MgTa$_{2}$Ni$_{9}$ (P4/mmm)
functional: DFT (r2SCAN)
Fermi-level density of states g(E$_{F}$) in the presence of SOC: 0.13 per eV per atom
cohesion energy calculated with SO coupling: 5.09 eV per atom

Zn$_{2}$Al$_{3}$CrO$_{8}$ (R$\bar{3}$m)
functional: r2SCAN+U
electron effective mass for density of states calculations: 1.5 m₀
effective density of states in the conduction band at room temperature: 4.7e+19 per cm³
E(next same-spin CB) − E(lowest CB): 0.06 eV
hole mass: 8.8 m₀
density of states effective mass of holes: 9.7 m₀
300 K effective density of valence-band states N$_{V}$: 7.6e+20 per cm³